DFT results

Crystal; Symmetry; Case; Functional; Remark; Result
LiNi2Ge; Immm; -; PBEsol; -; "average DOS within approximately ±0.4 eV of the Fermi level 0.583 states/eV per atom; maximum phonon frequency at Γ (simulation cell) 475.6 cm⁻¹"
Y6C3Se2S; C2/m; under biaxial strain of +0.5% in the (001) plane; LDA; -; average DOS within approximately ±0.4 eV of the Fermi level 0.144 states/eV per atom
TaMoN2; P321; -; SG4; -; average DOS within approximately ±0.4 eV of the Fermi level 0.526 states/eV per atom
Al3Co4Si4; I-43m; -; MS-B86bl; -; average DOS within approximately ±0.4 eV of the Fermi level 0.382 states/eV per atom
Fe6In5Pb; Immm; -; SOGGA11; -; "average DOS within approximately ±0.4 eV of the Fermi level 0.771 states/eV per atom; spin polarization ratio near the Fermi energy -40.92 %; largest single-site spin moment (m_max) 2.046 μ_B; E_mix (ref. FeIn and FePb, both P6/mmm) -26.06 meV/atom"
LaTi2CoIr; Cmcm; -; LDA; -; average DOS within approximately ±0.4 eV of the Fermi level 0.900 states/eV per atom
Ti2PS2; C2/m; -; r²SCAN+D3(BJ); -; average DOS within approximately ±0.4 eV of the Fermi level 0.424 states/eV per atom
ZrFe3Co2; Imm2; -; r²SCAN+rVV10; -; "average DOS within approximately ±0.4 eV of the Fermi level 0.784 states/eV per atom; spin polarization ratio near the Fermi energy -50.78 %; largest single-site spin moment (m_max) 3.115 μ_B"
Ba3SrZnCd; Amm2; -; r²SCAN+SOC; -; "average DOS within approximately ±0.4 eV of the Fermi level 0.925 states/eV per atom; E_mix (ref. Ba4ZnCd and Sr4ZnCd, both Cmmm) 2.042 meV/atom"
Mg4ZnCd3Hg4; P-43m; -; LDA; -; average DOS within approximately ±0.4 eV of the Fermi level 0.364 states/eV per atom
LuIr2B2N; I4/mmm; -; LDA; -; average DOS within approximately ±0.4 eV of the Fermi level 0.201 states/eV per atom
TaNb2Ru3Ni3Cu3; P-1; -; N12; -; average DOS within approximately ±0.4 eV of the Fermi level 0.395 states/eV per atom
GaAl5N5P; P3m1; under biaxial strain of +3% in the (0001) plane; WC; -; average DOS within approximately ±0.4 eV of the Fermi level 0.047 states/eV per atom
Fe3GaSi2; P6/mmm; under biaxial strain of +1.6% in the (0001) plane; HSE03; -; "average DOS within approximately ±0.4 eV of the Fermi level 0.321 states/eV per atom; largest single-site spin moment (m_max) 2.679 μ_B; ΔE vs. the undeformed cell 6.826 meV/atom; average in-plane stress (tensile positive) 4.516 GPa"
Pt2PdAl; P4/mbm; -; mBEEF; -; average DOS within approximately ±0.4 eV of the Fermi level 0.580 states/eV per atom
Ba8Sb3P; Amm2; -; r²SCAN+SOC; doubtful; average DOS within approximately ±0.4 eV of the Fermi level 0.497 states/eV per atom